Simulation summary

With r2SCAN, we obtain for PaNpVO6 (P-31c) a volume of 14 Å³ per atom.

Calculations on Ca2MgNi3Ge4 (P-4m2) with r2SCAN yield a Ni–Ge nearest-neighbor distance of 2.35 Å, a Mg–Ge nearest-neighbor distance of 2.57 Å and a Ca–Ge nearest-neighbor distance of 3.12 Å.